Computed values

At the DFT (PBEsol) level, CuCo3Au3In3 [P3m1] shows a density of states within about 0.2 eV of the Fermi level of 0.878 states/eV per atom, a spin polarisation near the Fermi level of -47.21 % and a largest spin moment on one atom of 1.412 μB.
According to TPSS, ZrPd₂NiSi₄ [Pm, monoclinic] has a density of states within about 0.2 eV of the Fermi level of 0.369 states/eV per atom.
According to r²SCAN+rVV10, Ba2Au3In4Ga [P-4m2] has a density of states within about 0.2 eV of the Fermi level of 0.514 states/eV per atom.
At the r2SCAN meta-GGA level, Co4Al3Ge [Pmmm] (-3% uniaxial strain along [001]) shows a density of states within about 0.2 eV of the Fermi level of 0.389 states/eV per atom, a spin polarisation near the Fermi level of 60.60 % and a largest spin moment on one atom of 0.553 μB.
At the r²SCAN+rVV10 level, NiGe₂SeTe₂ [I4/mmm, tetragonal] (remark: not the ground state; doubtful) shows a density of states within about 0.2 eV of the Fermi level of 0.528 states/eV per atom.
At the N12-SX level, In₃S₄ [Cmmm, orthorhombic] shows a density of states within about 0.2 eV of the Fermi level of 0.116 states/eV per atom.
According to HSE06 hybrid DFT, Hg2Li2SrP2 [R-3m] has a density of states within about 0.2 eV of the Fermi level of 0.467 states/eV per atom.
According to optB88-vdW, Nb₂MoRu₄Ag [P4/mmm, tetragonal] has a density of states within about 0.2 eV of the Fermi level of 0.850 states/eV per atom.
According to HSE06+D3(BJ), 2H-tantalum(IV) selenide (-1.2% strain applied along the [1-100] axis) has a density of states within about 0.2 eV of the Fermi level of 0.635 states/eV per atom, an energy relative to the unstrained cell of 1.404 meV/atom and a uniaxial stress, positive in tension of -1.879 GPa.
According to r2SCAN meta-GGA, Sc3CuGa3Ge2 [P-62m] has a density of states within about 0.2 eV of the Fermi level of 0.444 states/eV per atom.
At the HSE06 hybrid DFT level, TiTaIrRu5 [Pmm2] (on the lattice of TiTaIrCo5) shows a density of states within about 0.2 eV of the Fermi level of 0.691 states/eV per atom.
According to r2SCAN meta-GGA, Ga3AlN2As2 [Pm] (+1% biaxial strain in the (001) plane) has a density of states within about 0.2 eV of the Fermi level of 0.019 states/eV per atom, an energy relative to the unstrained cell of 2.125 meV/atom and a mean in-plane stress, positive in tension of 2.075 GPa.